Calculated properties

matlockite-type calcium hydride chloride, neutral Ca vacancy defect (VCa), supercell size: 48 atoms, reference: pure elements / PET-OMat-S+D3(BJ) (machine-learned potential) / formation energy: 5.70 eV